Computed values

LiMgCoF6 [P42nm]; r²SCAN+U; formation enthalpy -2.96 eV atom⁻¹
Rb3CeSc2S6 [C2/m]; r²SCAN+rVV10; mean Bader basin volume V_Bader of Rb 26.8 Å³; mean Bader basin volume V_Bader of Ce 20.1 Å³; mean Bader basin volume V_Bader of Sc 10.5 Å³; mean Bader basin volume V_Bader of S 31.5 Å³
KV3O6(SeO3)2 [P63]; r2SCAN; energy above the convex hull 0.0 meV per atom; E_coh per atom 4.94 eV atom⁻¹; mass density 3.57 g cm⁻³
K3CeAc3O8 [R-3m]; r2SCAN; distance between the nearest cerium and oxygen atoms 2.29 Å; distance between the nearest actinium and oxygen atoms 2.51 Å; distance between the nearest potassium and oxygen atoms 2.89 Å